At the PBEsol level, Sr at the Rb position in As3 Rb1 Zn4 (P4/mmm, tetragonal) (1 in 4) shows a ΔE<sub>sub</sub> of -0.46 eV.
At the PBEsol level, a (110) slab of Nowotny–Juza LiCdAs (11.2 Å film) shows an electron affinity χ of 3.90 eV.
At the PBE level, a (010) slab of C5 Nb1 Ta2 V2 (Immm, orthorhombic) (4.4 Å film) shows an electron work function of 3.50 eV.
According to SevenNet-l3i5 (machine-learned potential), S5 Se3 Sn4 (Cm, monoclinic) has a formation enthalpy of -0.35 eV per atom.
According to PBE, Fe substituting for Ga in a sheet of GaS (1 in 18) (remark: doubtful) has a total spin magnetic moment of the cell of 4.998 μ_B.
At the SevenNet-0 (machine-learned potential) level, Ga2 Nb1 V5 (P-4m2, tetragonal) shows a bulk modulus B of 176 GPa.
According to r2SCAN, B at the C position in V<sub>2</sub>AlC MAX phase (P6<sub>3</sub>/mmc, hexagonal) (1 in 8) has a ΔE<sub>sub</sub> of 0.82 eV.
According to MACE-MPA-0 (machine-learned potential), Co1 Mn1 Ti1 V1 (P4mm, tetragonal) has a mean atomic volume of 12.5 Å³/atom.
According to r2SCAN, a (11-20) slab of Na1 O3 Ta1 (R3c, rhombohedral) (5.5 Å film) has a γ<sub>surf</sub> of 1.05 J m-2.
According to PET-OMAD-S+D3(BJ) (machine-learned potential), Al2 Ga2 In1 Sb5 (Imm2, orthorhombic) (remark: without LO-TO splitting) has an ω<sub>max</sub>(Γ) of 330 cm⁻¹.
According to rSCAN, In at the Al position (site 1 of 5) in Al5 As4 P1 (R3m, rhombohedral) (1 in 15) has a computed maximum bandgap in the neighbourhood of the Fermi energy of 1.659 eV and a computed gap between the highest occupied and lowest unoccupied levels of 1.659 eV.
At the PBE0+D3(BJ) level, a (110) slab of In2 N5 Sc3 (C2/m, monoclinic) (9.1 Å film) shows an electron affinity χ of 2.55 eV.
According to PBEsol, a (100) film of AuAl (about 13 Å thick, with Tl for the outermost Al) has an electron work function of 3.79 eV.
At the r2SCAN level, Sb at the Zn position in defect chalcopyrite ZnGa<sub>2</sub>S<sub>4</sub> (1 in 5) shows a total spin magnetic moment of the cell of 0.998 μ_B and a largest local spin magnetic moment μ<sub>spin</sub> of 0.262 μ_B.
According to r2SCAN, a (100) slab of Ag2 Ni1 Sn1 (Pmn2<sub>1</sub>, orthorhombic) (4.6 Å film) has an electron work function of 4.33 eV.
At the rev-vdW-DF2 level, PbBrI (R3m) shows a lattice parameter a of 4.496 angstrom, a unit cell dimension c of 20.07 angstrom, a density ρ of 5.870 g/cc, an average nearest-neighbor distance ⟨d<sub>NN</sub>⟩ of 3.125 angstrom and a mean interlayer spacing ⟨d⟩ of 6.690 angstrom.
According to PBE, a (110) slab of Au1 Pd1 (Pm-3m, cubic) (11.4 Å film) has an average nearest-neighbor distance ⟨d<sub>NN</sub>⟩ of 2.777 angstrom, a slab thickness between the outermost nuclei of 9.131 angstrom and a shortest nearest-neighbor distance of 2.765 angstrom.
According to LDA, a (10-10) slab of Ni1 Pd1 (R-3m, rhombohedral) (4.6 Å film) has an electron work function of 5.34 eV.
According to r²SCAN+rVV10, Al1 B3 Ga2 N3 P3 (P-62m, hexagonal) has a mean atomic volume of 15.1 Å³/atom.
According to r²SCAN+rVV10, wurtzite GaAs (P6<sub>3</sub>mc, hexagonal) has a computed band gap of 1.04 eV. Experiment gives GaAs (F-43m) a band gap of 1.42 eV (298 K, direct).
According to PBE, α-NiS (P63/mmc) has a density of states within about 0.2 eV of the Fermi energy of 0.659 states/eV per atom.
According to PBEsol, a (100) slab of orthorhombic NiGe (5.3 Å film) has a γ<sub>surf</sub> of 1.84 J m-2.
At the HSE06 level, a 2D sheet of Bi1 Sb3 Se4 Te2 (Pm, monoclinic) (1 layer) shows a computed min. direct gap of 1.511 eV.
According to LDA, the (001) surface of ReCoSi2 (P21) (9.3 Å film) has a density of states within about 0.2 eV of the Fermi energy of 0.780 states/eV per atom.